{"formula": "Sc3HfC2Se2", "sg": "P3m1", "xc": "DFT (r2SCAN)", "calculated bandgap [eV]": 0.00}
{"formula": "BaCaTi2N4", "sg": "P4mm", "xc": "DFT (r2SCAN)", "D_calc [g/cm³]": 4.63}
{"formula": "Nb4GeC2", "sg": "Cmcm", "xc": "DFT (r2SCAN)", "bare plasma frequency ω_pl [eV]": 3.26, "Fermi-surface rms average of v_F [×10⁵ m/s]": 3.88, "product of electrical resistivity ρ and carrier mean free path λ [×10⁻¹⁶ Ω m²]": 18.7, "smallest intraband plasma frequency [eV]": 2.88, "ω_p,max [eV]": 3.62, "ρλ along the most favorable axis [×10⁻¹⁶ Ω m²]": 15.4}
{"formula": "C8H6O5Zn", "sg": "C2/c", "xc": "r2SCAN+rVV10 shifted to the HSE06 gap", "index of refraction for c-polarized light (589 nm)": 1.60, "index of refraction for b-polarized light (589 nm)": 1.88, "refractive index n at 589 nm for polarisation normal to (100)": 2.01}